compound  case  functional  remark  Eth (thermochemical, 0 K) [eV]
gas-phase dissociative ionization e⁻ + SeEtF → SeEt + F⁺ + 2 e⁻  -  CCSD(T)//ωB97X-D3(BJ)  not checked against measurements  20.82
gas-phase dissociative ionization e⁻ + Si(allyl)H3 → Si(allyl)H2 + H⁺ + 2 e⁻  -  r2SCAN-D4//ωB97X-D3(BJ)  not checked against measurements  17.31
gas-phase dissociative electron attachment e⁻ + OsMe4 → OsMe3⁻ + CH3  -  r2SCAN-D4//ωB97X-D3(BJ)  not checked against measurements  2.16
gas-phase ion-pair formation e⁻ + InMe(hfac) → In(hfac)⁻ + CH3⁺ + e⁻  hfac: hexafluoroacetylacetonato  ωB97M-V//ωB97X-D3(BJ)  not checked against measurements  8.85
gas-phase dissociative ionization e⁻ + InMe2(OMe) → InMe2 + OCH3⁺ (rearranged) + 2 e⁻  -  r2SCAN-D4//ωB97X-D3(BJ)  not checked against measurements  10.59
the gas-phase ion-pair formation e⁻ + SnCpCl3 → SnCpCl2⁺ + Cl⁻ + e⁻  -  r2SCAN-D4//ωB97X-D3(BJ)  not checked against measurements  7.35
gas-phase dipolar dissociation e⁻ + BCl3(OH2) → BCl3⁻ + H2O⁺ + e⁻  -  B2GP-PLYP-D3(BJ)//ωB97X-D3(BJ)  not checked against measurements  12.18
Rh–F bond scission on electron attachment to gas-phase RhF giving Rh⁻ and neutral F  -  r2SCAN-D4//ωB97X-D3(BJ)  not checked against measurements; an electronic state is unsure; an atom's spin-orbit lowering may be too small  3.02
gas-phase dissociative electron attachment e⁻ + InMe2F → InMe2⁻ + F  -  ωB97M-V//ωB97X-D3(BJ)  not checked against measurements  4.00
dissociative (e,2e) reaction of gas-phase ZrI4 leading to neutral ZrI3 and the I⁺ ion  -  B2GP-PLYP-D3(BJ)//ωB97X-D3(BJ)  not checked against measurements; includes a large, rough spin-orbit shift  13.91
the gas-phase dissociative electron attachment e⁻ + InMeI2 → InI2 + CH3⁻  -  B2GP-PLYP-D3(BJ)//ωB97X-D3(BJ)  not checked against measurements  2.46
gas-phase dissociative electron attachment e⁻ + Ti(OMe) → Ti⁻ + OCH3  -  B2GP-PLYP-D3(BJ)//ωB97X-D3(BJ)  not checked against measurements; a ground state's spin is unsure  3.96
gas-phase dissociative ionization e⁻ + InH2(NEtMe) → InH2 + NEtMe⁺ (rearranged) + 2 e⁻  -  ωB97M-V//ωB97X-D3(BJ)  not checked against measurements  7.86
gas-phase dissociative electron attachment e⁻ + GaMe2(OCH2CF3) → GaMe2⁻ + OCH2CF3  -  r2SCAN-D4//ωB97X-D3(BJ)  not checked against measurements  3.22
gas-phase ion-pair formation e⁻ + NEt → CH3CHN⁺ (rearranged) + H⁻ + e⁻  parent molecule: ethylnitrene  PBE0-D3(BJ)//ωB97X-D3(BJ)  not checked against measurements  7.29
O⁻ production by DEA to gas-phase SiF3O with SiF3 as the neutral fragment  -  r2SCAN-D4//ωB97X-D3(BJ)  not checked against measurements  3.44
the gas-phase ion-pair formation e⁻ + TiCl3(NEt2) → TiCl3⁻ + NEt2⁺ (rearranged) + e⁻  -  PBE0-D3(BJ)//ωB97X-D3(BJ)  not checked against measurements  6.14
gas-phase dissociative ionization e⁻ + Ga(C5Me5)Me2 → Ga(C5Me5)Me⁺ + CH3 + 2 e⁻  -  r2SCAN-D4//ωB97X-D3(BJ)  not checked against measurements  7.74
dissociative (e,2e) reaction of gas-phase GeHF2Cl leading to neutral GeHFCl and the F⁺ ion  -  B2GP-PLYP-D3(BJ)//ωB97X-D3(BJ)  not checked against measurements  22.75
the gas-phase dissociative electron attachment e⁻ + RuI2(CO)4 → RuI2(CO)3⁻ + CO  -  PBE0-D3(BJ)//ωB97X-D3(BJ)  not checked against measurements  -1.59
gas-phase dissociative ionization e⁻ + SnMe(vinyl) → Sn(vinyl) + CH3⁺ + 2 e⁻  -  PBE0-D3(BJ)//ωB97X-D3(BJ)  not checked against measurements  12.31
e + Hf(NH2)3 → NH2 + Hf(NH2)2+ + 2e (dissociative ionization, gas phase)  -  ωB97M-V//ωB97X-D3(BJ)  not checked against measurements  10.61
gas-phase dissociative electron attachment e⁻ + InH3(OMe2) → InH3⁻ + Me2O  -  r2SCAN-D4//ωB97X-D3(BJ)  not checked against measurements  -0.08
gas-phase dissociative ionization e⁻ + Si(OH)3(OMe) → Si(OH)3⁺ + OCH3 + 2 e⁻  -  CCSD(T)//ωB97X-D3(BJ)  not checked against measurements  12.11